{"formula": "the reaction Ni(CH2CHCH2)2* → Ni(CH2CHCH2)* + CH2CHCH2* on Al/Ni-terminated NiAl(110) precovered with 12.8 Al per nm²", "case": "0.94 nm² cell", "xc": "rev-vdW-DF2", "remark": "the surface itself rearranges", "nickel-carbon distance in the activated complex (bond being broken) [Å]": 3.45, "ν‡ (magnitude of the imaginary frequency, fixed slab) [cm^-1]": 48, "Bader charge on the adsorbate in the transition state (net) [e]": -2.97}
{"formula": "amorphous indium gallium zinc oxide with an atomic ratio of In:Ga:Zn = 1:4:1", "case": "48 Ga atoms, defect-free quenched configuration #5", "xc": "r²SCAN", "remark": "not checked against measurements; a learned potential made the glass", "initial-state Ga 1s XPS shift (std. dev. over atoms) [eV]": 0.32, "minimum initial-state ΔBE(Ga 1s) referenced to the average BE [eV]": -0.52, "ΔBE_max(Ga 1s) (initial-state approximation, referenced to the site average) [eV]": 0.70}